First-principles data

polar orthorhombic HfO$_{2}$ (Pca2$_{1}$), Mg$_{\mathrm{Hf}}$ defect, charge -1, spin 1/2, about C1 symmetry, nucleus: O with 1 Mg at 2.11 Å and 2 Hf at 2.24 to 2.26 Å, with the most spin / PBEsol on HSE06 geometries (remark: this charge is never the stable one; the electron may be partly the host's own) / isotropic hyperfine parameter a for ¹⁷O -24.0 MHz / axial component of the ¹⁷O hyperfine tensor, (A∥ − A$_{iso}$)/2 -90.4 MHz / electric quadrupole interaction constant eQV_zz/h of O-17 -9.59 MHz / Voronoi spin population of the atom 0.613 electrons